Calculated properties

| Formula | Space group | Case | Theory | Remark | Result | measured |
|---|---|---|---|---|---|---|
| palladium thiophosphate (Pd3P2S8) | P-3m1, No. 164 | Si_{P}, 1 of 4 replaced | DFT-LDA | doubtful: the moment doesn't fit the electron count, so bands are partly filled on this k-mesh | theoretical largest energy gap near the Fermi level 1.233 eV; theoretical energy of the lowest unoccupied state relative to the highest occupied state 0.000 eV | undoped Pd3P2S8 (trigonal, P-3m1): optical gap 2.2 eV (approximate) |
| ordered Zr0.5Ti0.5Si | P21/m, No. 11 | - | DFT (PBEsol) | - | a 5.138 Å; b-axis length 3.698 Å; unit-cell parameter c 6.735 Å; crystal density 5.069 g/cm3; mean nearest-neighbor separation 2.530 Å; β (conventional cell) 91.21 degrees | - |
| C54 TiGe2 | Fddd | (010) surface, 10.8 Å film | DFT (PBE) | - | workfunction 4.54 eV | - |
| Co2Pd(11-20) slab | P-3m1, No. 164 | film 6.6 angstroms in thickness | DFT (PBE) | - | density of states within about 0.2 eV of the Fermi energy 1.087 states/eV per atom; spin polarization around the Fermi energy -66.72 %; maximum local spin moment 1.948 μ_B | - |
| HfZrCN | R3m, No. 160 | - | vdW-DF-cx | - | density of states within about 0.4 eV of the Fermi energy 0.244 states/eV per atom | - |
| InAlO3(11-20) slab | R3c, No. 161 | film 10.3 angstroms in thickness | hybrid DFT (HSE06) | - | theoretical band gap 3.39 eV | - |
| ordered Si0.5Ge0.5 | P2/m, No. 10 | C_{Ge} (next to 1 Ge and 3 Si), 1 of 12 replaced | DFT (PBE) | - | a 6.750 Å; b-axis length 3.901 Å; unit-cell parameter c 9.535 Å; average distance from the impurity site to the 4 nearest atoms 2.076 Å; ΔV/V (per-atom volumes) -5.279 % | - |
| NiCu2 | - | (010)-oriented film, ca. 7 Å thick, outermost copper exchanged for silver | DFT (PBEsol) | - | workfunction 4.83 eV | - |